Q: What does r²SCAN+SOC give for TlScSe<sub>2</sub> (space group R-3m, #166) (remark: The undoped crystal's own electrons and holes change the coefficient by 10 μV/K or more up to 10¹⁸ per cm³ at 900 K, and the second set's often at heavier doping and lower temperature too. Those values hang on the gap, and on giving electrons and holes the same relaxation time. r2SCAN usually makes a gap too narrow. HSE06 gives these bands a gap of 0.88 eV)?
A: The 600 K intrinsic carrier concentration is 7.3e+16 per cm³ and the 900 K intrinsic carrier concentration is 1.5e+18 per cm³.

Task: estimate the r²SCAN+SOC result for ordered Hg<sub>0.5</sub>Cd<sub>0.5</sub>S (space group Pna2<sub>1</sub>, #33) (remark: The undoped crystal's own electrons and holes change the coefficient by 10 μV/K or more up to 10¹⁹ per cm³ at 900 K, and the second set's often at heavier doping and lower temperature too. Those values hang on the gap, and on giving electrons and holes the same relaxation time. r2SCAN usually makes a gap too narrow. HSE06 gives these bands a gap of 1.33 eV).
Answer: 600 K intrinsic carrier concentration 1.6e+16 per cm³ and 900 K intrinsic carrier concentration 3.4e+17 per cm³

Task: estimate the HSE06+SOC result for Bi<sub>2</sub>MgSe<sub>4</sub> (space group R-3m, #166).
Answer: 300 K intrinsic carrier concentration 1.6e+14 per cm³, 600 K intrinsic carrier concentration 8.5e+16 per cm³ and 900 K intrinsic carrier concentration 1e+18 per cm³

Task: estimate the r²SCAN+SOC result for Cd2GeSiAs4 (space group I-4) (remark: The undoped crystal's own electrons and holes change the coefficient by 10 μV/K or more up to 10¹⁸ per cm³ at 900 K, and the second set's often at heavier doping and lower temperature too. Those values hang on the gap, and on giving electrons and holes the same relaxation time. r2SCAN usually makes a gap too narrow. HSE06 gives these bands a gap of 1.01 eV).
Answer: 600 K intrinsic carrier concentration 1.3e+16 per cm³ and 900 K intrinsic carrier concentration 2.5e+17 per cm³